Simulation summary

[hybrid DFT (HSE06)] calcium cobalt copper silicide CaCoCuSi2 (I-4m2, No. 119) (remark: doubtful: a missing or small moment may come from starting with too little spin, or none): density of states within about 0.2 eV of the Fermi level = 0.374 states/eV per atom, shear modulus (Hill average) = 60.66 GPa, Young's modulus (Hill average) = 154.2 GPa, elastic constant C11 = 203.8 GPa, elastic constant C12 = 56.12 GPa, elastic constant C13 = 76.09 GPa
[DFT (PBEsol)] yttrium scandium oxide Y3ScO6 (R-3, No. 148), P = 16 GPa: volume = 12.7 Å³/atom
[rev-vdW-DF2] hafnium zirconium tin sulfide HfZrSnS6 (R-3, No. 148), with the lattice vectors of HfTiSnS6: calculated band gap = 0.41 eV
[SCAN] NaClF (I4/mmm, No. 139), -0.8% equibiaxial strain in (110): calculated smallest direct gap = 2.656 eV